Relaxed structures from a DFT study of the Si vacancy at the Si core of the 90° Shockley partial in SiC (F-43m)

They can include metastable forms and reference structures, such as a clean host or a free molecule. Learned potentials proposed many of the starting structures, and made any amorphous part.

The defect in the dipole's cell (C288Si287, charge +3, net moment 1 μB), relaxed in r2SCAN:
575
Lattice="15.0888 -15.1411 0.0158 16.9147 15.1411 -0.0209 0 0 12.3218" pbc="T T T"
C 17.403 -10.398 0.011
Si 19.152 -9.744 0.02
C 8.442 -7.879 0.014
C 19.143 -7.875 0.017
Si 15.61 -7.253 0.007
Si 20.911 -7.256 0.027
Si 10.235 -7.238 0.006
C 20.93 -5.386 0.017
Si 22.703 -4.784 0.028
Si 6.613 -4.677 0.01
Si 17.432 -4.735 0.003
C 22.753 -2.901 0.023
C 27.85 -2.912 0.002
Si 8.353 -2.073 0.035
C 27.274 2.16 -0.001
C 5.883 2.27 0.014
C 11.075 2.356 0.02
Si 12.83 2.912 0.007
C 18.152 4.736 -0.004
C 23.549 4.682 0.024
C 7.599 4.772 0.029
C 12.865 4.77 0.011
Si 25.352 5.325 0.001
Si 9.357 5.399 0.024
Si 14.634 5.387 0.003
Si 19.952 5.355 0
C 9.345 7.244 0.016
C 14.638 7.26 0.005
C 19.972 7.259 -0.004
Si 11.11 7.863 0.028
Si 16.404 7.892 -0.004
Si 21.761 7.89 0.002
C 11.085 9.72 0.05
C 16.368 9.778 -0.01
C 21.746 9.808 -0.012
Si 12.832 10.362 0.004
Si 18.13 10.41 -0.015
C 7.94 -0.103 0.07
Si 23.545 2.753 0.059
Si 7.583 2.934 0.114
Si 24.524 -2.32 0.167
C 25.059 -0.497 0.6
C 26.594 -0.489 1.308
C 11.498 -0.247 1.429
C 13.064 -12.931 1.539
Si 14.824 -12.293 1.542
C 14.746 -10.403 1.548
Si 11.132 -9.802 1.549
C 11.128 -7.875 1.547
C 16.495 -7.883 1.55
Si 12.929 -7.249 1.543
C 18.292 -5.371 1.547
C 7.55 -5.294 1.541
C 12.957 -5.341 1.533
Si 9.354 -4.657 1.535
Si 14.769 -4.727 1.536
C 20.145 -2.872 1.538
C 3.823 -2.824 1.538
C 14.862 -2.832 1.522
C 9.391 -2.71 1.515
Si 26.968 -2.324 1.55
Si 16.687 -2.205 1.525
Si 5.582 -2.14 1.538
Si 11.275 -2.142 1.494
C 22.165 -0.383 1.482
C 5.207 -0.275 1.456
C 16.912 -0.318 1.498
Si 3.435 0.339 1.492
Si 18.751 0.311 1.484
Si 30.189 0.316 1.497
Si 13.394 0.36 1.487
C 3.266 2.228 1.526
C 13.629 2.23 1.539
C 18.953 2.199 1.52
Si 26.272 2.725 1.546
Si 20.793 2.803 1.527
Si 4.976 2.92 1.539
Si 15.422 2.856 1.534
C 15.492 4.74 1.54
C 20.846 4.71 1.537
C 26.246 4.668 1.535
Si 17.277 5.371 1.537
C 17.292 7.261 1.537
C 22.668 7.254 1.543
Si 13.753 7.882 1.548
Si 19.073 7.89 1.535
C 13.719 9.756 1.546
C 19.044 9.786 1.527
Si 15.468 10.401 1.531
Si 20.819 10.425 1.528
C 15.381 12.287 1.515
Si 17.12 12.934 1.51
C 16.922 14.827 1.493
C 20.039 -10.365 1.559
Si 16.511 -9.769 1.553
C 21.786 -7.89 1.568
Si 18.265 -7.251 1.556
Si 23.552 -7.284 1.567
Si 7.543 -7.237 1.555
C 23.545 -5.442 1.566
Si 20.069 -4.755 1.554
Si 25.295 -4.83 1.628
Si 21.923 -2.273 1.551
Si 10.204 2.942 1.576
C 10.223 4.789 1.566
Si 22.654 5.325 1.562
Si 6.702 5.401 1.573
Si 11.994 5.392 1.555
C 11.992 7.248 1.563
C 25.265 -2.989 1.713
C 24.385 2.108 1.65
C 8.446 2.356 1.658
Si 23.917 0.232 1.863
Si 8.117 0.566 1.934
Si 6 0.511 2.938
C 14.242 -0.302 3.026
C 19.531 -0.337 3.046
C 29.292 -0.331 2.997
Si 16.084 0.331 3.042
Si 21.334 0.267 3.012
Si 27.408 0.268 2.953
Si 10.851 0.375 3.045
Si 14.472 12.922 3.047
C 15.729 -12.923 3.084
Si 17.473 -12.282 3.09
C 12.055 -10.415 3.086
C 17.406 -10.402 3.096
Si 13.838 -9.778 3.086
Si 19.155 -9.756 3.109
C 8.442 -7.882 3.092
C 13.823 -7.879 3.084
C 19.139 -7.89 3.101
Si 15.609 -7.253 3.087
Si 20.901 -7.275 3.11
Si 10.234 -7.232 3.088
C 15.64 -5.361 3.079
C 20.907 -5.421 3.097
C 10.252 -5.295 3.084
Si 22.672 -4.842 3.099
Si 12.075 -4.7 3.07
Si 17.431 -4.736 3.084
Si 6.649 -4.649 3.081
C 22.675 -3.019 3.088
C 27.854 -2.896 3.096
C 12.146 -2.79 3.051
C 17.524 -2.847 3.071
C 6.653 -2.67 3.069
Si 2.878 -2.196 3.072
Si 14.009 -2.19 3.058
Si 19.321 -2.226 3.074
Si 8.582 -2.118 3.121
C 2.662 -0.302 3.062
Si 0.84 0.328 3.058
C 16.276 2.215 3.067
C 21.654 2.155 3.09
C 27.251 2.167 3.058
C 11.016 2.252 3.102
C 5.837 2.352 3.091
Si 18.086 2.843 3.065
Si 29.039 2.822 3.054
Si 12.797 2.874 3.084
C 12.849 4.745 3.092
C 18.158 4.736 3.073
C 23.546 4.681 3.123
C 7.586 4.818 3.133
Si 25.353 5.323 3.082
Si 9.349 5.421 3.101
Si 14.626 5.375 3.082
Si 19.958 5.357 3.077
C 9.344 7.263 3.098
C 14.633 7.252 3.085
C 19.979 7.265 3.074
Si 11.114 7.861 3.108
Si 16.402 7.889 3.077
Si 21.771 7.9 3.079
C 11.095 9.708 3.131
C 16.367 9.776 3.071
C 21.766 9.83 3.067
Si 12.832 10.367 3.092
Si 18.13 10.41 3.065
C 18.04 12.302 3.053
C 9.084 -0.275 3.246
Si 23.533 2.754 3.18
Si 7.575 2.985 3.168
Si 24.356 -2.344 3.265
C 23.839 -0.511 3.727
C 22.298 -0.503 4.399
C 26.738 -0.376 4.539
C 13.049 -12.933 4.615
Si 14.817 -12.295 4.621
C 14.741 -10.405 4.628
Si 11.151 -9.781 4.628
Si 16.509 -9.771 4.634
C 11.138 -7.866 4.627
C 16.492 -7.886 4.631
Si 18.263 -7.256 4.639
Si 7.542 -7.242 4.631
Si 12.934 -7.244 4.623
C 18.287 -5.378 4.629
C 7.551 -5.301 4.626
C 12.961 -5.339 4.614
Si 20.063 -4.771 4.634
Si 9.363 -4.677 4.645
Si 14.77 -4.726 4.616
C 20.132 -2.897 4.62
C 3.842 -2.81 4.608
C 14.864 -2.83 4.603
Si 21.905 -2.33 4.61
Si 26.963 -2.267 4.626
Si 5.622 -2.151 4.591
Si 11.316 -2.168 4.623
Si 16.687 -2.203 4.608
C 5.405 -0.255 4.558
C 11.693 -0.29 4.564
C 16.901 -0.315 4.595
Si 18.726 0.316 4.589
Si 30.16 0.314 4.557
Si 3.507 0.353 4.591
Si 13.493 0.351 4.594
C 3.282 2.231 4.62
C 13.64 2.23 4.618
C 18.94 2.204 4.609
Si 20.774 2.817 4.614
Si 26.343 2.805 4.631
Si 4.994 2.911 4.647
Si 15.433 2.86 4.611
Si 10.209 2.966 4.63
C 15.496 4.742 4.62
C 20.838 4.719 4.621
C 26.282 4.712 4.617
C 10.223 4.801 4.633
Si 22.647 5.335 4.643
Si 11.996 5.396 4.632
Si 17.281 5.372 4.615
C 11.993 7.25 4.644
C 17.294 7.262 4.616
C 22.665 7.257 4.624
Si 13.755 7.88 4.627
Si 19.075 7.89 4.614
C 13.722 9.75 4.625
C 19.048 9.79 4.605
Si 15.468 10.403 4.609
Si 20.825 10.428 4.603
C 15.378 12.291 4.593
Si 17.116 12.935 4.587
C 16.9 14.827 4.561
C 20.045 -10.368 4.664
C 21.785 -7.879 4.663
Si 23.552 -7.273 4.656
C 23.547 -5.424 4.652
Si 25.304 -4.818 4.686
C 25.28 -2.969 4.737
C 9.409 -2.743 4.687
C 24.56 2.142 4.735
C 8.454 2.328 4.711
Si 6.704 5.412 4.669
Si 24.989 0.259 4.947
Si 8.757 0.534 4.904
Si 21.507 0.258 6.041
Si 2.883 -2.198 6.144
Si 19.332 -2.223 6.149
C 2.668 -0.307 6.123
C 14.272 -0.308 6.142
C 19.617 -0.34 6.092
C 29.372 -0.335 6.113
Si 0.834 0.327 6.125
Si 16.088 0.329 6.142
Si 27.572 0.265 6.073
Si 10.992 0.522 6.051
C 21.686 2.156 6.131
Si 18.082 2.845 6.149
Si 29.05 2.831 6.148
C 21.737 9.791 6.148
Si 18.131 10.411 6.143
C 18.043 12.303 6.129
Si 14.477 12.912 6.134
C 15.729 -12.924 6.161
Si 17.474 -12.283 6.172
C 12.058 -10.41 6.17
C 17.407 -10.399 6.178
Si 13.839 -9.776 6.169
Si 19.157 -9.747 6.194
C 8.442 -7.885 6.173
C 13.823 -7.877 6.166
C 19.145 -7.877 6.185
Si 10.238 -7.25 6.172
Si 15.609 -7.252 6.169
Si 20.913 -7.26 6.199
C 15.64 -5.359 6.16
C 20.931 -5.388 6.184
C 10.266 -5.323 6.173
Si 22.702 -4.784 6.191
Si 6.602 -4.706 6.157
Si 12.088 -4.717 6.161
Si 17.431 -4.734 6.165
C 22.752 -2.901 6.184
C 27.851 -2.911 6.163
C 6.545 -2.799 6.152
C 12.175 -2.816 6.154
C 17.528 -2.843 6.151
Si 8.34 -2.161 6.187
Si 14.027 -2.196 6.151
Si 6.122 0.384 6.153
C 16.272 2.214 6.152
C 27.274 2.16 6.16
C 5.901 2.253 6.181
C 11.054 2.345 6.17
Si 23.544 2.751 6.22
Si 12.834 2.914 6.161
C 18.153 4.735 6.157
C 23.549 4.679 6.184
C 7.597 4.776 6.214
C 12.863 4.769 6.169
Si 25.352 5.322 6.16
Si 9.351 5.407 6.181
Si 14.636 5.387 6.162
Si 19.952 5.353 6.16
C 9.344 7.25 6.176
C 14.638 7.26 6.166
C 19.969 7.254 6.157
Si 11.109 7.865 6.187
Si 16.405 7.893 6.156
Si 21.756 7.881 6.16
C 11.085 9.722 6.21
C 16.369 9.779 6.15
Si 12.832 10.364 6.164
Si 24.524 -2.32 6.329
Si 7.603 2.928 6.257
C 7.987 -0.286 6.365
C 25.058 -0.497 6.761
C 26.593 -0.49 7.469
C 22.164 -0.383 7.644
C 11.571 -0.267 7.616
C 13.065 -12.932 7.699
Si 14.824 -12.294 7.703
C 14.745 -10.403 7.708
C 20.049 -10.386 7.733
Si 11.132 -9.808 7.712
Si 16.51 -9.77 7.714
C 11.129 -7.883 7.714
C 16.493 -7.883 7.711
C 21.789 -7.908 7.745
Si 7.54 -7.255 7.713
Si 12.93 -7.255 7.708
Si 18.264 -7.251 7.719
Si 23.551 -7.29 7.731
C 18.291 -5.37 7.709
C 23.544 -5.447 7.728
C 7.543 -5.313 7.703
C 12.961 -5.349 7.704
Si 20.068 -4.755 7.717
Si 9.355 -4.704 7.702
Si 14.772 -4.73 7.702
C 20.145 -2.871 7.7
C 3.816 -2.831 7.696
C 14.87 -2.835 7.693
C 9.378 -2.719 7.696
Si 21.922 -2.273 7.713
Si 26.967 -2.325 7.71
Si 5.572 -2.171 7.673
Si 11.299 -2.156 7.67
Si 16.694 -2.205 7.691
C 5.282 -0.289 7.659
C 16.923 -0.318 7.672
Si 3.472 0.339 7.673
Si 18.756 0.311 7.651
Si 30.189 0.315 7.656
Si 13.448 0.354 7.667
C 3.286 2.224 7.696
C 13.631 2.23 7.695
C 18.954 2.198 7.683
Si 26.271 2.724 7.707
Si 20.794 2.801 7.688
Si 5.007 2.893 7.712
Si 10.203 2.95 7.728
Si 15.428 2.858 7.693
C 15.492 4.74 7.701
C 20.844 4.707 7.698
C 26.245 4.666 7.696
C 10.219 4.791 7.717
Si 22.652 5.318 7.722
Si 11.993 5.393 7.713
Si 17.277 5.37 7.697
C 11.99 7.248 7.722
C 22.664 7.246 7.704
C 17.29 7.26 7.697
Si 13.753 7.882 7.708
Si 19.07 7.886 7.694
C 13.718 9.755 7.707
C 19.039 9.783 7.688
Si 15.468 10.401 7.691
Si 20.811 10.414 7.682
C 15.382 12.287 7.675
Si 17.12 12.933 7.669
C 16.922 14.826 7.651
Si 25.294 -4.832 7.789
C 24.384 2.107 7.812
C 8.469 2.281 7.827
Si 6.714 5.374 7.751
C 25.264 -2.991 7.874
Si 23.917 0.231 8.024
Si 8.398 0.401 8.151
Si 27.406 0.266 9.113
Si 10.767 0.464 9.121
C 15.731 -12.925 9.242
Si 17.475 -12.284 9.25
C 12.054 -10.419 9.248
Si 13.837 -9.781 9.247
C 13.823 -7.882 9.248
Si 15.609 -7.255 9.249
C 15.642 -5.363 9.243
Si 6.621 -4.708 9.241
Si 12.08 -4.702 9.239
Si 17.431 -4.736 9.246
C 22.675 -3.021 9.25
C 12.145 -2.793 9.224
C 17.527 -2.848 9.236
C 6.588 -2.729 9.228
Si 8.424 -2.309 9.234
Si 2.873 -2.201 9.231
Si 14.013 -2.193 9.227
Si 19.322 -2.225 9.237
C 2.658 -0.31 9.214
C 14.237 -0.305 9.212
C 19.533 -0.337 9.212
C 29.289 -0.333 9.155
Si 0.838 0.326 9.213
Si 16.081 0.329 9.215
Si 21.335 0.267 9.175
Si 6.11 0.44 9.158
C 16.271 2.213 9.229
C 27.249 2.165 9.218
C 11.029 2.299 9.243
Si 18.083 2.841 9.227
Si 29.038 2.82 9.214
Si 12.809 2.889 9.239
C 18.155 4.734 9.234
C 12.852 4.754 9.249
Si 25.352 5.319 9.244
Si 14.628 5.379 9.242
Si 19.954 5.352 9.238
C 14.633 7.253 9.245
C 19.973 7.258 9.235
Si 16.401 7.889 9.238
Si 21.763 7.884 9.24
C 16.365 9.775 9.232
C 21.747 9.81 9.227
Si 18.127 10.408 9.226
C 18.037 12.298 9.214
Si 14.47 12.92 9.207
C 17.404 -10.403 9.255
Si 19.154 -9.761 9.268
C 8.44 -7.885 9.256
C 19.137 -7.893 9.261
Si 20.9 -7.279 9.272
Si 10.235 -7.244 9.254
C 20.906 -5.423 9.258
C 10.251 -5.297 9.252
Si 22.671 -4.845 9.26
C 27.853 -2.899 9.257
C 21.654 2.155 9.252
C 5.877 2.285 9.266
Si 23.533 2.752 9.342
C 7.611 4.736 9.321
C 23.545 4.679 9.285
Si 9.352 5.4 9.266
C 9.341 7.246 9.259
Si 11.111 7.854 9.269
C 11.093 9.702 9.292
Si 12.83 10.364 9.253
Si 24.356 -2.346 9.426
Si 7.607 2.872 9.357
C 23.84 -0.513 9.888
C 22.299 -0.503 10.561
C 26.739 -0.378 10.7
C 5.359 -0.273 10.712
C 11.522 -0.248 10.688
Si 3.49 0.344 10.741
Si 30.155 0.312 10.714
Si 13.404 0.358 10.738
Si 17.112 12.933 10.748
C 16.892 14.825 10.715
C 13.046 -12.935 10.775
Si 14.814 -12.297 10.779
C 14.74 -10.406 10.788
C 20.045 -10.379 10.813
Si 11.151 -9.783 10.791
Si 16.506 -9.772 10.792
C 11.139 -7.867 10.79
C 16.491 -7.887 10.791
C 21.786 -7.891 10.816
Si 18.261 -7.255 10.796
Si 23.552 -7.281 10.817
Si 7.54 -7.248 10.797
Si 12.935 -7.245 10.785
C 18.287 -5.378 10.789
C 23.547 -5.431 10.813
C 7.542 -5.296 10.789
C 12.962 -5.34 10.777
Si 20.062 -4.77 10.793
Si 25.304 -4.821 10.847
Si 9.347 -4.676 10.795
Si 14.772 -4.727 10.779
C 20.133 -2.897 10.781
C 3.829 -2.819 10.772
C 14.864 -2.832 10.768
C 9.359 -2.634 10.802
Si 21.906 -2.33 10.771
Si 26.963 -2.269 10.787
Si 5.592 -2.155 10.774
Si 16.687 -2.204 10.772
Si 11.285 -2.126 10.759
C 16.896 -0.317 10.762
Si 18.724 0.315 10.754
C 3.282 2.226 10.775
C 13.625 2.232 10.775
C 18.937 2.204 10.771
Si 20.772 2.816 10.776
Si 26.343 2.804 10.792
Si 4.996 2.898 10.799
Si 10.239 2.949 10.809
Si 15.422 2.856 10.771
C 15.492 4.74 10.78
C 20.837 4.718 10.783
C 26.282 4.712 10.779
C 10.218 4.785 10.797
Si 22.646 5.333 10.806
Si 6.705 5.395 10.82
Si 11.996 5.389 10.797
Si 17.278 5.369 10.777
C 11.99 7.244 10.805
C 17.292 7.26 10.777
C 22.663 7.257 10.786
Si 13.753 7.877 10.788
Si 19.072 7.887 10.776
C 13.72 9.747 10.786
C 19.044 9.785 10.767
Si 15.466 10.401 10.771
Si 20.817 10.422 10.769
C 15.375 12.289 10.753
C 25.28 -2.972 10.898
C 24.56 2.142 10.896
C 8.563 2.077 11.007
Si 24.99 0.259 11.108
C 8.866 0.775 11.701
Si 21.507 0.258 12.202
Si 27.573 0.265 12.234
Si 10.774 0.556 12.186
C 15.721 -12.925 12.317
Si 17.465 -12.282 12.325
C 12.058 -10.411 12.331
Si 13.84 -9.776 12.33
C 13.824 -7.877 12.327
C 15.641 -5.36 12.321
C 10.257 -5.297 12.323
Si 12.081 -4.699 12.312
C 12.152 -2.795 12.291
C 17.529 -2.845 12.312
C 6.561 -2.742 12.32
Si 2.875 -2.197 12.31
Si 14.007 -2.191 12.301
Si 19.333 -2.224 12.31
C 2.636 -0.308 12.268
C 14.216 -0.304 12.283
C 19.618 -0.34 12.253
C 29.372 -0.335 12.275
Si 0.819 0.325 12.278
Si 16.057 0.33 12.294
Si 6.073 0.399 12.278
C 16.263 2.214 12.312
C 21.686 2.157 12.292
Si 18.076 2.844 12.31
Si 29.05 2.831 12.309
C 18.038 12.301 12.292
Si 14.476 12.912 12.296
